DFT results

Task: estimate the r2SCAN meta-GGA result for B$_{2}$Si$_{13}$Sn$_{15}$ (space group #1) (pair in the middle configuration).
Answer: shortest B–B distance 4.993 Å